Q: What does DFT-PBEsol give for the LiHoSe2 (11-20) surface (R-3m) (slab thickness = 4.0 Å)?
A: The ionization energy is 5.28 eV.

Task: estimate the hybrid DFT (HSE06) result for the SiSn (10-10) surface (P-3m1) (H-terminated 11.0 Å slab).
Answer: distance between the film's outermost nuclei other than H 9.734 Å and shortest distance between two atoms other than H 2.334 Å

Task: estimate the DFT-PBEsol result for a neutral Cs vacancy in CsTaP2O8 (C2/m) (48-atom cell, from the pure elements).
Answer: formation energy 6.10 eV

Q: What does hybrid DFT (HSE06) give for the Cs2IrCl4Br2 (100) surface (I4/mmm) (slab thickness = 11.1 Å) (remark: doubtful)?
A: The theoretical band gap is 0.97 eV.

Q: What does OFR2 give for As substituting for S (site 6 of 8) in Hf2ZrTaS8 (Cm) (1 in 16) (remark: doubtful: it includes the strain energy of another functional's geometry)?
A: The substitution energy is 1.81 eV.

Task: estimate the TASK result for the Sr2MgSb2 (010) surface (Cmc21) (slab thickness = 8.8 Å).
Answer: ionization energy 2.96 eV

Task: estimate the hybrid DFT (HSE06) result for the (11-20) surface of LiO (P-6m2) (6.2 Å film).
Answer: mean distance to the nearest neighbour 1.689 Å, distance between the film's outermost nuclei 4.716 Å and shortest distance between two atoms 1.472 Å

Q: What does DFT-PBEsol give for Ta3Si2 (P4/mbm)?
A: The formation energy is -0.61 eV/atom.

Task: estimate the DFT-PBEsol result for the Rb2IrO2F4 (110) surface (C2/m) (slab thickness = 5.2 Å).
Answer: work function 3.89 eV

Q: What does hybrid DFT (HSE06) give for a neutral Ge antisite on the Ag site (Ge_{Ag}) in Pd6Ag2Ge (P-62m) (27-site supercell, all Δμ = 0 relative to the elemental phases) (remark: doubtful: it includes the strain energy of another functional's geometry)?
A: The formation energy is -1.54 eV.

Q: What does vdW-DF-cx give for a neutral Al antisite on the Mo site (Al_{Mo}) in Mo2Zn9Al3 (P-3m1) (simulation box of 42 atoms)?
A: The density of states within about 0.4 eV of the Fermi level is 0.255 states/eV per atom.

Task: estimate the MACE-MPA-0 (machine-learned potential) result for the Rh6Zn5B (001) surface (Immm) (slab thickness = 18.4 Å).
Answer: surface energy 1.50 J/m2